Computed values

crystal	symmetry	case	functional	remark	result	experiment
cubic calcium hexafluoroplumbate(IV)	Fm-3m	indium dopant on a lead site, 1/4 substitution	LC-ωPBE	-	calculated largest E<sub>g</sub> near the Fermi energy 6.516 eV; calculated occupied-unoccupied gap 4.672 eV; total magnetic moment per cell 1 Bohr magnetons; maximum site-projected spin moment 0.154 Bohr magnetons	-
CdAs2	I4122	Ta substituting for Cd, 1 in 8	LDA	-	total magnetic moment per cell 1.056 Bohr magnetons; maximum site-projected spin moment 0.785 Bohr magnetons	-
monoclinic In<sub>4</sub>Ga<sub>3</sub>As<sub>7</sub>	Cm	mercury dopant on an indium site (site 3 of 4), 1/12 substitution	r²SCAN	doubtful	substitution energy 1.4 eV	-
rhombohedral MgCu<sub>2</sub>Se<sub>2</sub>	R-3m	(11-20) surface plane, film 3.9 angstroms in thickness	HSE06	-	surface formation energy 0.3 J/m2	-
Ag2PbMnCl6	R-3	(11-20) surface, 13.3 Å film	HSE06	-	calculated electronic band gap 4.2 eV	-
triclinic Rb<sub>2</sub>InBiBrCl<sub>5</sub>	P1	-	PET-MAD-S 1.6 (machine-learned potential)	-	atomic volume 36 Å³/atom	-
VPd14Ga	P4/mmm	neutral Pd vacancy (site 2 of 5), 32-atom cell	r²SCAN+D3(BJ)-ATM	-	D(E) averaged from about 0.4 eV below to about 0.4 eV above E<sub>F</sub> 1.102 states/eV per atom; near-E<sub>F</sub> spin polarization 20.20 %; maximum site-projected spin moment 1.692 Bohr magnetons	-
trigonal Cs<sub>2</sub>BiF<sub>6</sub>	P-3m1	(10-10) surface plane, film 5.6 angstroms in thickness	r²SCAN+SOC	-	WF 4.9 eV	-
orthorhombic K<sub>2</sub>Ag<sub>2</sub>GeSe<sub>4</sub>	Fddd	-	HSE06	-	heat of formation -0.7 eV/atom	-
tetragonal CaZn<sub>2</sub>Si<sub>2</sub>	I4/mmm	(100) surface plane, film 4.2 angstroms in thickness	HSE06	doubtful	D(E) averaged from about 0.2 eV below to about 0.2 eV above E<sub>F</sub> 0.220 states/eV per atom	-
hexagonal W<sub>2</sub>Fe<sub>3</sub>Si	P6<sub>3</sub>/mmc	(10-10) surface plane, film 8.1 angstroms in thickness	PBEsol+DMFT	-	largest long-lived d-shell local moment in the paramagnetic state 1.759 Bohr magnetons; largest instantaneous d-electron local moment 2.297 Bohr magnetons; quasiparticle mass enhancement 1/Z 2.384	-
Cs2UO4	I4/mmm	(100) surface, 10.9 Å film	r²SCAN	-	surface formation energy 0.5 J/m2	-
monoclinic Sc<sub>4</sub>Sb<sub>2</sub>PS	P2/m	-	r²SCAN	-	cell length a 6.771 Å; cell parameter along the b axis 3.910 Å; c 6.910 Å	-
monoclinic Hf<sub>13</sub>Re<sub>2</sub>Te<sub>10</sub>	C2/m	middle dopant–dopant configuration	HSE06	doubtful: it includes the strain energy of another functional's geometry	pair interaction energy (negative = attractive) 0.406 eV	-
tetragonal Ba<sub>2</sub>TeSe	P4/mmm	-	HSE06	-	enthalpy of mixing ΔH<sub>mix</sub> from the Pm-3m end members BaTe and BaSe 33.92 meV atom⁻¹	-
rhombohedral TaVMoC<sub>2</sub>	R3m	(11-20) surface plane, film 4.5 angstroms in thickness	r²SCAN+SOC	-	D(E) averaged from about 0.2 eV below to about 0.2 eV above E<sub>F</sub> 0.582 states/eV per atom	-
cobaltite (cobalt arsenide sulfide)	-	silicon dopant on an arsenic site, 1/8 substitution	r²SCAN	-	cell length a 5.548 Å; cell parameter along the b axis 5.561 Å; c 5.543 Å; average of the 4 shortest interatomic distances from the doping site 2.317 Å; ΔV<sub>atom</sub>/V<sub>atom</sub> -0.548 %	-
tetragonal perovskite strontium hafnium oxide	-	-	HLE17	-	calculated largest E<sub>g</sub> near the Fermi energy 4.434 eV; calculated occupied-unoccupied gap 4.434 eV	SrHfO3 (cubic perovskite, Pm-3m): band gap 6.1 eV
tetragonal Au<sub>5</sub>Zn<sub>4</sub>Al	P4/mmm	silver dopant on a zinc site (next to 1 Al, 8 Au and 5 Zn), 1/16 substitution	PBEsol	-	substitution energy 0.1 eV	-
trigonal Ge<sub>5</sub>Si	P31m	indium dopant on a silicon site, 1/6 substitution	HSE06	doubtful: it includes the strain energy of another functional's geometry	substitution energy 0.9 eV	-
LaNi2O4	I41/a	neutral O vacancy, 28-atom cell	PBEsol	-	D(E) averaged from about 0.4 eV below to about 0.4 eV above E<sub>F</sub> 0.614 states/eV per atom; near-E<sub>F</sub> spin polarization -25.77 %; total magnetic moment per cell 1.992 Bohr magnetons; maximum site-projected spin moment 0.280 Bohr magnetons	-
monoclinic PdSnSe<sub>3</sub>	P2<sub>1</sub>/m	freestanding sheet, 1 layer thick	v2-sregTM	doubtful: the k-mesh, or the interpolation on it, may be too coarse	D(E) averaged from about 0.2 eV below to about 0.2 eV above E<sub>F</sub> 0.378 states/eV per atom	-
monoclinic Sn<sub>2</sub>PtS<sub>6</sub>	C2/m	-	LDA	-	calculated min. direct gap 1.421 eV	-
orthorhombic germanium(II) sulfide	Amm2	tin dopant on a germanium site (4-fold site), 1/12 substitution	LDA	-	D(E) averaged from about 0.4 eV below to about 0.4 eV above E<sub>F</sub> 0.086 states/eV per atom	-